Simulation summary

an isolated pair of neutral Al and Tl atoms (lowest electronic state found, positive if the Tl end is positive) was studied in scalar-relativistic r2SCAN, where its dipole moment (2 Å apart) equals 0.31 D, its dipole moment (2.2 Å apart) equals 0.34 D and its dipole moment (2.4 Å apart) equals 0.42 D.

Randomly placed W atoms on Ta sites in TaC (Fm-3m) (2.9 per 100 lattice sites, or 6% of the Ta sites) was studied in PBEsol, where its shortest distance from W to the nearest W equals 3.00 Å, its shortest distance from W to the nearest Ta equals 3.06 Å, its shortest distance from W to the nearest C equals 2.14 Å, its shortest distance from Ta to the nearest Ta equals 3.10 Å, its shortest distance from Ta to the nearest C equals 2.19 Å and its shortest distance from C to the nearest C equals 3.07 Å.

an N dangling bond (backed by two Si) near the interface of SiO2 on Si3N4 (model 2) (5.1 Å into the amorphous Si3N4 from interface 1, Fermi level at the VBM of amorphous Si3N4, against H2 molecules) was studied in HSE06 (remark: one site in one model; not checked against measurements), where its formation energy from the H-passivated site (charge +1) equals 2.35 eV, its formation energy from the H-passivated site (charge 0) equals 2.64 eV and its formation energy from the H-passivated site (charge -1) equals 3.73 eV.

Within LAK on r2SCAN geometries, a Zn atom (bonded to 4 O; 2.81 Å from the defect) at interstitial H (charge -1; as H on metal; nearest metals Zn at 1.9 Å, In at 1.9 Å, Ga at 2.6 Å, In at 2.8 Å and Zn at 2.8 Å) in a-In–Ga–Zn–O with cation ratio In:Ga:Zn = 1:3:2 (remark: such values missed their lab check; a learned potential made the glass; usually not the lowest form at this charge; includes a lasting rearrangement of the glass) is found to have a quadrupole coupling C_Q of ⁶⁷Zn of -23.0 MHz.

The etch step (*Si)2(*SiH)SiH + F2(g) → (*Si)2(*SiH)SiF + HF(g) (F2 replacing H) on Si(100)-(2×1), with one H on each dimer atom (1.18 nm² cell) was studied in RPBE//r2SCAN+rVV10 (remark: not checked against measurements), where its reaction energy (from the separated reactants to the separated products) equals -6.25 eV, its reaction energy (from the separated reactants to the adsorbed products, before desorption) equals -6.32 eV and its desorption energy of the gaseous product equals 0.07 eV.

the reaction Al(CH3CH(CH2)CH3)2* → Al(CH3CH(CH2)CH3)* + CH3CH(CH2)CH3* on Al-terminated θ-CuAl2(001) was studied in harmonic transition-state theory on rev-vdW-DF2 (remark: this method missed its lab check on barriers), where its log10 of the forward rate constant in s⁻¹ (200 °C) equals 10.3, its log10 of the forward rate constant in s⁻¹ (300 °C) equals 10.7, its log10 of the forward rate constant in s⁻¹ (400 °C) equals 10.9 and its log10 of the backward rate constant in s⁻¹ (300 °C, per site at unit coverages) equals 9.7.

Within PBE0-D3(BJ)/SMD//B3LYP-D4, the aqueous cleavage of the Sn-O bond of Sn(OH)3-OSi(OH)3 (a cluster model of a silicate of Sn) by water (3 further explicit waters, in pure water, hydrolysis) (remark: this method missed its lab check; no saddle was found, so a constrained structure stands in for it; includes the metal's uptake of water; the metal may hold too few waters; forms with a further bridge, which can be much lower, were left out) is found to have a Gibbs energy of the transition state relative to the separated reactants (Sn-O breaks, 25 °C) of 1.2 kJ/mol.

Within B2GP-PLYP-D3(BJ)//ωB97X-D3(BJ), ion-pair production in the gas phase (e + SiHBr2I → SiHBr2⁺ + I⁻ + e) (remark: not checked against measurements) is found to have a thermochemical threshold energy at 0 K of 7.72 eV.

Within r2SCAN+rVV10, the reaction O(g) → O(surface) on copper (111) surface, bare before adsorption, with 9.1 × 10¹⁴ O atoms/cm² adsorbed (lateral cell area of 0.66 nm²) (remark: this method missed its lab check; a rebuilt layer, which a real surface needn't reach) is found to have a mean reaction energy (from zero up to this coverage) of -4.54 eV.

gaseous RhCp(py) (name: (cyclopentadienyl)(pyridine)rhodium) was studied in ωB97X-D3(BJ), where its Hirshfeld charge on the Rh atom equals 0.34 e, its Hirshfeld charge on the cyclopentadienyl ligand equals -0.11 e and its Hirshfeld charge on the pyridine ligand equals -0.23 e.

the aqueous cleavage of the Si-O bond of Si(OSi(OH)3)(OH)2-OSi(OH)3 (a cluster model of SiO2) by HF with H3O⁺ (3 additional explicit water molecules, 1 M preassociated etchant, associative pathway) was studied in ωB97M-V/C-PCM//B3LYP-D4 (remark: this method missed its lab check; the change with temperature is unreliable), where its log10 of the Eyring rate per bond in s⁻¹ (80 °C, 1 mol/L of preassociated etchant) equals 2.3.

Within HSE06 on r2SCAN geometries, an O atom (bonded to 2 In and 2 Zn; 3.82 Å from the defect) at interstitial H (charge -1; as H on metal; nearest metals Ga at 1.6 Å, Ga at 1.8 Å, Ga at 2.6 Å, Zn at 2.7 Å and Zn at 3.4 Å) in amorphous InGaZnO4 of low density (5.24 g/cm³) (remark: such values missed their lab check; a learned potential made the glass; usually not the lowest form at this charge) is found to have a quadrupole coupling C_Q of ¹⁷O of 2.61 MHz.